| crystal | space group | method | result | lab value |
|---|---|---|---|---|
| KLiSO$_{4}$ | #82 | GGA-PBEsol | mean high-frequency relative permittivity 2.115; polarization-averaged long-wavelength refractive index 1.454; optical birefringence (extraordinary minus ordinary) -0.004 | KLiSO4 (II, P63): size of the birefringence = 0.0006 (at 546.1 nm); KLiSO4 (P63): refractive index = 1.4717 (at 589 nm, along c, 298 K) |
| PbHgS$_{2}$ | #115 | AK13 | mean high-frequency relative permittivity 6.172; polarization-averaged long-wavelength refractive index 2.484 | - |